Simulation summary

| Crystal | Case | Method | Shortest Sr-C distance (center to ligand) [Å] | Longest Sr-C distance (center to ligand) [Å] | Cp-Sr-Cp angle [degrees] |
|---|---|---|---|---|---|
| gaseous SrCp2⁻ | doublet, anion of: bis(cyclopentadienyl)strontium | ωB97X-D3(BJ) | 2.808 | 2.830 | 127 |